Calculated properties

Task: estimate the r²SCAN+rVV10 result for C10H10LiNO3 (C2).
Answer: per-atom electron population of the occupied H(1s) states 0.7 and hydrogen 1s band centre (filled states only, valence band top at zero) -6.00 eV

Q: What does r²SCAN+U give for MgPuO4 (P21/c)?
A: The per-atom electron population of the occupied Pu(6d) states is 1.5, the plutonium 6d band centre (filled states only, valence band top at zero) is -3.85 eV, the per-atom electron population of the occupied Pu(5f) states is 4.7, the plutonium 5f band centre (filled states only, valence band top at zero) is -2.02 eV, the per-atom electron population of the occupied O(2p) states is 4.7 and the oxygen 2p band centre (filled states only, valence band top at zero) is -2.77 eV.

Q: What does r2SCAN give for Fe6Rh5Ir (Immm)?
A: The per-atom electron population of the occupied Fe(3d) states is 6.4, the DOS-weighted average of E − EF over occupied Fe 3d states is -4.03 eV, the per-atom electron population of the occupied Rh(4d) states is 8.4, the DOS-weighted average of E − EF over occupied Rh 4d states is -3.35 eV, the per-atom electron population of the occupied Ir(5d) states is 8.2 and the DOS-weighted average of E − EF over occupied Ir 5d states is -3.49 eV.

Q: What does r2SCAN give for LaNi4Zn (Cmmm)?
A: The per-atom electron population of the occupied La(5d) states is 2.6, the DOS-weighted average of E − EF over occupied La 5d states is -2.80 eV, the per-atom electron population of the occupied La(4f) states is 0.3, the DOS-weighted average of E − EF over occupied La 4f states is -1.76 eV, the per-atom electron population of the occupied Ni(3d) states is 8.9 and the DOS-weighted average of E − EF over occupied Ni 3d states is -1.68 eV.

Q: What does r2SCAN give for NaLi2MnH6 (R3)?
A: The per-atom electron population of the occupied Mn(3d) states is 5.8, the manganese 3d band centre (filled states only, valence band top at zero) is -2.69 eV, the per-atom electron population of the occupied H(1s) states is 1.4 and the hydrogen 1s band centre (filled states only, valence band top at zero) is -4.35 eV.

Q: What does r2SCAN give for K3Ru2O6 (R3)?
A: The per-atom electron population of the occupied K(3p) states is 5.9, the potassium 3p band centre (filled states only, valence band top at zero) is -13.29 eV, the per-atom electron population of the occupied Ru(4d) states is 5.8, the ruthenium 4d band centre (filled states only, valence band top at zero) is -4.01 eV, the per-atom electron population of the occupied O(2p) states is 4.9 and the oxygen 2p band centre (filled states only, valence band top at zero) is -3.60 eV.

Q: What does r2SCAN give for Sc2Ti2O5Se2 (I4/mmm)?
A: The per-atom electron population of the occupied Se(4p) states is 4.7 and the selenium 4p band centre (filled states only, valence band top at zero) is -1.46 eV.

Task: estimate the r²SCAN+U result for K3Ca2MoO6 (C2/m).
Answer: per-atom electron population of the occupied K(3p) states 5.9, potassium 3p band centre (filled states only, valence band top at zero) -13.98 eV, per-atom electron population of the occupied Mo(4d) states 3.5, molybdenum 4d band centre (filled states only, valence band top at zero) -4.52 eV, per-atom electron population of the occupied O(2p) states 5.2 and oxygen 2p band centre (filled states only, valence band top at zero) -3.01 eV

Task: estimate the r²SCAN+U+rVV10 result for CsRb2VCl6 (P21/m).
Answer: per-atom electron population of the occupied Cl(3p) states 5.6 and chlorine 3p band centre (filled states only, valence band top at zero) -2.10 eV

Q: What does r2SCAN give for GdIrBN (P4/nmm)?
A: The per-atom electron population of the occupied Gd(5d) states is 1.6, the DOS-weighted average of E − EF over occupied Gd 5d states is -3.82 eV, the per-atom electron population of the occupied Gd(4f) states is 7.1, the DOS-weighted average of E − EF over occupied Gd 4f states is -5.16 eV, the per-atom electron population of the occupied Ir(5d) states is 7.9 and the DOS-weighted average of E − EF over occupied Ir 5d states is -3.54 eV.

Q: What does r²SCAN+rVV10 give for RbMg2Cd2Sb3 (Pmmm)?
A: The per-atom electron population of the occupied Sb(5p) states is 4.7 and the antimony 5p band centre (filled states only, valence band top at zero) is -2.13 eV.

Task: estimate the r2SCAN result for La3Tl5 (Cmcm).
Answer: per-atom electron population of the occupied La(5d) states 2.1, DOS-weighted average of E − EF over occupied La 5d states -1.75 eV, per-atom electron population of the occupied La(4f) states 0.1, DOS-weighted average of E − EF over occupied La 4f states -1.14 eV, per-atom electron population of the occupied Tl(6s) states 1.3 and DOS-weighted average of E − EF over occupied Tl 6s states -6.33 eV

Q: What does r2SCAN give for RuIr3Cu2B3 (Amm2)?
A: The per-atom electron population of the occupied Ru(4d) states is 7.2, the DOS-weighted average of E − EF over occupied Ru 4d states is -3.26 eV, the per-atom electron population of the occupied Ir(5d) states is 7.9, the DOS-weighted average of E − EF over occupied Ir 5d states is -3.76 eV, the per-atom electron population of the occupied Cu(3d) states is 9.8 and the DOS-weighted average of E − EF over occupied Cu 3d states is -2.72 eV.

Task: estimate the r2SCAN result for Ca2Ag3Ga (Cm).
Answer: per-atom electron population of the occupied Ag(4d) states 9.9, DOS-weighted average of E − EF over occupied Ag 4d states -5.01 eV, per-atom electron population of the occupied Ga(4s) states 1.6, DOS-weighted average of E − EF over occupied Ga 4s states -6.18 eV, per-atom electron population of the occupied Ga(4p) states 3.1 and DOS-weighted average of E − EF over occupied Ga 4p states -1.95 eV

Q: What does r²SCAN+rVV10 give for C9H5ClCrO3 (P212121)?
A: The per-atom electron population of the occupied Cr(3d) states is 5.3, the chromium 3d band centre (filled states only, valence band top at zero) is -1.49 eV, the per-atom electron population of the occupied H(1s) states is 0.7, the hydrogen 1s band centre (filled states only, valence band top at zero) is -6.94 eV, the per-atom electron population of the occupied C(2p) states is 2.6 and the carbon 2p band centre (filled states only, valence band top at zero) is -5.87 eV.

Q: What does r2SCAN give for Y3Zn2In2 (C2/m)?
A: The per-atom electron population of the occupied In(5p) states is 2.7 and the DOS-weighted average of E − EF over occupied In 5p states is -1.74 eV.

Task: estimate the r²SCAN+rVV10 result for AgRh4Te8 (F-43m).
Answer: per-atom electron population of the occupied Ag(4d) states 9.8, DOS-weighted average of E − EF over occupied Ag 4d states -4.94 eV, per-atom electron population of the occupied Rh(4d) states 8.3, DOS-weighted average of E − EF over occupied Rh 4d states -2.72 eV, per-atom electron population of the occupied Te(5s) states 1.8 and DOS-weighted average of E − EF over occupied Te 5s states -11.56 eV

Task: estimate the r2SCAN result for Ta3Nb8Pt2 (P-1).
Answer: per-atom electron population of the occupied Ta(5d) states 3.9, DOS-weighted average of E − EF over occupied Ta 5d states -2.02 eV, per-atom electron population of the occupied Nb(4d) states 4.3, DOS-weighted average of E − EF over occupied Nb 4d states -1.98 eV, per-atom electron population of the occupied Pt(5d) states 8.7 and DOS-weighted average of E − EF over occupied Pt 5d states -4.26 eV

Task: estimate the r2SCAN result for MoRh5Ga4 (P4/mmm).
Answer: per-atom electron population of the occupied Mo(4d) states 5.1, DOS-weighted average of E − EF over occupied Mo 4d states -2.82 eV, per-atom electron population of the occupied Rh(4d) states 8.4, DOS-weighted average of E − EF over occupied Rh 4d states -3.13 eV, per-atom electron population of the occupied Ga(4s) states 1.0 and DOS-weighted average of E − EF over occupied Ga 4s states -8.17 eV

Task: estimate the r2SCAN result for Mg2Pd21P6 (Fm-3m).
Answer: per-atom electron population of the occupied Pd(4d) states 9.2, DOS-weighted average of E − EF over occupied Pd 4d states -3.19 eV, per-atom electron population of the occupied P(3p) states 3.5 and DOS-weighted average of E − EF over occupied P 3p states -5.59 eV

Q: What does r2SCAN give for Ce2Co15Ga2 (R-3m)?
A: The per-atom electron population of the occupied Ce(5d) states is 2.8, the DOS-weighted average of E − EF over occupied Ce 5d states is -2.82 eV, the per-atom electron population of the occupied Ce(4f) states is 1.1, the DOS-weighted average of E − EF over occupied Ce 4f states is -0.87 eV, the per-atom electron population of the occupied Co(3d) states is 7.7 and the DOS-weighted average of E − EF over occupied Co 3d states is -2.65 eV.

Q: What does r²SCAN+U give for ZnMnO3 (Pnma)?
A: The per-atom electron population of the occupied Zn(3d) states is 9.9, the zinc 3d band centre (filled states only, valence band top at zero) is -4.40 eV, the per-atom electron population of the occupied Mn(3d) states is 4.8, the manganese 3d band centre (filled states only, valence band top at zero) is -4.04 eV, the per-atom electron population of the occupied O(2p) states is 5.1 and the oxygen 2p band centre (filled states only, valence band top at zero) is -2.96 eV.

Task: estimate the r²SCAN+rVV10 result for sulvanite-type Cu3TaTe4.
Answer: per-atom electron population of the occupied Cu(3d) states 9.8, copper 3d band centre (filled states only, valence band top at zero) -2.56 eV, per-atom electron population of the occupied Ta(5d) states 4.1, tantalum 5d band centre (filled states only, valence band top at zero) -2.65 eV, per-atom electron population of the occupied Te(5s) states 1.8 and tellurium 5s band centre (filled states only, valence band top at zero) -11.36 eV

Task: estimate the r²SCAN+rVV10 result for C8H16Au2N8Pt (P-1).
Answer: per-atom electron population of the occupied N(2p) states 3.8, nitrogen 2p band centre (filled states only, valence band top at zero) -5.86 eV, per-atom electron population of the occupied H(1s) states 0.6 and hydrogen 1s band centre (filled states only, valence band top at zero) -7.38 eV